crystal  system  theory  remark  segregation energy from the same defect in bulk CuAl2 (negative if bound) [eV]
diffusion of the Al vacancy along the Σ5 (310)[001] symmetric tilt grain boundary in θ-CuAl2  -  r2SCAN  not checked against measurements  -0.83
diffusion of the Al self-interstitial along the coincidence interface of Al-terminated θ-CuAl2(001) with O-terminated α-quartz SiO2(0001)  3:5 coincidence cell, rotation angle 15°, SiO₂ strained by 3.5% and -0.4%  r2SCAN  this method missed its lab check; an idealized interface; the defect's lowest form includes an antisite, and might come apart  -1.23
diffusion of the Al vacancy along the metastable form of the coincidence interface of Al-terminated θ-CuAl2(001) with Ta-terminated WC-type TaN(0001)  matched at 3:15 surface cells, rotated by 15°, TaN strained by 0.1% and -3.7%  r2SCAN  this method missed its lab check; an idealized interface; may depend on the cell's width; the clean interface may be only metastable  -1.32
diffusion of the Cu self-interstitial along the coincidence interface of Al-terminated θ-CuAl2(001) with two sheets of graphene  3:20 coincidence cell, 15° rotation, graphene strained 3.5% and -0.4%  r2SCAN+rVV10  the same calculation in r2SCAN missed its lab check; an idealized interface  -0.62